DFT results

With DFT-r2SCAN, we obtain for N on O's site in alpha-quartz SiO2 in P3221 (charge -1, atom: O with 2 Si at 1.59 to 1.66 Å, 2.8 Å from the defect) a ground-state q<sub>Bader</sub>(O) of -1.62 e and a Δq<sub>Bader</sub>(O) relative to the pristine bulk of 0.00 e.
With r2SCAN on r2SCAN+rVV10 geometries, we obtain for an O atom (bonded to C) of gaseous carbonyl fluoride (COF2) (isolated molecule) a ground-state partial charge on O from Bader analysis of -1.14 e and a net Bader charge of the core-ionized oxygen atom, core-hole charge included of -0.59 e.
With DFT-r2SCAN, we obtain for O at a vacancy trap site in Zr in P6<sub>3</sub>/mmc, hexagonal (nearest neighbors of O: 5 Zr) a partial charge on oxygen from Bader analysis of -1.45 e and a Bader atomic volume of oxygen of 11.8 Å^3.
Calculations on Zr<sub>Ti</sub> in tetragonal O<sub>3</sub>SrTi (q = 0) with DFT-r2SCAN yield an average Bader charge of 4 O atoms 2.0 Å from the defect center of -1.34 e, an average Bader charge of 2 O atoms 2.1 Å from the defect center of -1.34 e, an average Bader charge of 8 Sr atoms 3.4 Å from the defect center of 1.62 e, a Bader charge of one Ti atom 3.9 Å from the defect center of 2.30 e, a Bader charge of one Ti atom 4.0 Å from the defect center of 2.30 e and a Bader charge of one O atom 4.2 Å from the defect center of -1.31 e.
With DFT-r2SCAN, we obtain for the Ga<sub>Hf</sub>–Si<sub>Hf</sub> complex in ordered Hf<sub>0.5</sub>Zr<sub>0.5</sub>O<sub>2</sub> in Pc, monoclinic (polar orthorhombic, layer-by-layer Hf/Zr ordering on (001), defect charge -1) a Bader charge of one O atom 0.8 Å from the defect center of -1.48 e, a Bader charge of one O atom 2.0 Å from the defect center of -1.51 e, a Bader charge of one O atom 2.3 Å from the defect center of -1.33 e, a Bader charge of one O atom 2.4 Å from the defect center of -1.32 e, a Bader charge of one O atom 2.6 Å from the defect center of -1.52 e and a Bader charge of one O atom 2.7 Å from the defect center of -1.28 e.
With r2SCAN on r2SCAN+rVV10 geometries, we obtain for an O atom (bonded to N, and to Ir of the surface) of intact adsorbed N2O on pristine iridium (111) substrate (surface coverage 0.98 nm⁻²) (remark: at best metastable, as a reacted form is lower) a ground-state partial charge on O from Bader analysis of -0.55 e, a net Bader charge of the core-ionized oxygen atom, core-hole charge included of -0.42 e and a change in adsorbate Bader electron population from the ground state to the core-hole state (overestimates electron transfer) of 0.81.
Calculations on the O<sub>i</sub>–O<sub>i</sub> complex in baddeleyite-type HfO<sub>2</sub> (q = -2) with DFT-r2SCAN yield an average Bader charge of 2 O atoms 3.0 Å from the defect center of -1.33 e, a Bader charge of one O atom 3.1 Å from the defect center of -1.28 e, a Bader charge of one O atom 3.3 Å from the defect center of -1.36 e and a Bader charge of one O atom 3.5 Å from the defect center of -1.36 e.
With DFT-r2SCAN, we obtain for the W<sub>In</sub>–Zn<sub>Ga</sub> complex in GaInO<sub>4</sub>Zn in P2/m, monoclinic (ordered Ga/Zn rows, defect charge +2, site: In, nearest neighbors: 6 × O at 2.15–2.21 Å) a Bader charge of one O atom 3.0 Å from the defect center of -1.19 e, an average Bader charge of 3 O atoms 3.1 Å from the defect center of -1.28 e, a Bader charge of one In atom 3.4 Å from the defect center of 1.95 e, a Bader charge of one In atom 3.8 Å from the defect center of 1.95 e, a Bader charge of one O atom 3.8 Å from the defect center of -1.29 e and a Bader charge of one O atom 3.9 Å from the defect center of -1.30 e.
Calculations on an O atom (bonded to 2 Si of the surface; one of 3 alike) of reacted O3 (split into 3 × O (on Si)) on Si<sub>0.5</sub>Ge<sub>0.5</sub>(100) with Si–OH and Ge–H on every dimer, alternating sides along the dimer row (surface coverage 0.82 nm⁻²) with r2SCAN on r2SCAN+rVV10 geometries (remark: one random arrangement of the alloy; other products may be lower) yield a ground-state partial charge on O from Bader analysis of -1.65 e, a net Bader charge of the core-ionized oxygen atom, core-hole charge included of -0.98 e, a change in adsorbate Bader electron population from the ground state to the core-hole state (overestimates electron transfer) of 0.33 and a range of initial-state O 1s core-level shifts among like atoms (max − min) of 0.27 eV.
Calculations on an O atom (bonded to 2 Hf at 2.05 to 2.07 Å and 1 Ti at 2.13 Å; 2.4 Å from the defect's centre; 2.1 Å into the amorphous HfO2 from the electrode's outer plane) at interstitial O (1.5 Å into the amorphous HfO2 from the electrode's outer plane) in a stack of TiN(001)/a-HfO<sub>2</sub>/TiN(001) MIM structure with 5.2 added oxygen atoms per nm² with DFT-r2SCAN (remark: one small model of the interface; the stack has a lower, rebuilt form; includes a wider rearrangement of the stack; atoms move off their sites) yield a Bader partial charge q of oxygen (ground state) of -1.32 e and a number of electrons gained by the core-ionized atom in bands within ~1 eV of E<sub>F</sub> of -0.01.
With DFT-r2SCAN, we obtain for Ca on In's site in bixbyite In2O3 in Ia-3 (charge -1, on the In site with 6 O at 2.18 Å, atom: O with 3 In at 2.09 to 2.20 Å and 1 Ca at 2.31 Å, 2.3 Å from the defect) a ground-state q<sub>Bader</sub>(O) of -1.31 e and a Δq<sub>Bader</sub>(O) relative to the pristine bulk of -0.02 e.
With r2SCAN on r2SCAN+rVV10 geometries, we obtain for an O atom (bonded to C, and to Ru of the surface) of intact adsorbed HCOOH on bare Ru(0001) (coverage 0.99 per nm²) (remark: at best metastable, as a reacted form is lower) a ground-state partial charge on O from Bader analysis of -1.19 e, a net Bader charge of the core-ionized oxygen atom, core-hole charge included of -0.74 e and a change in adsorbate Bader electron population from the ground state to the core-hole state (overestimates electron transfer) of 0.63.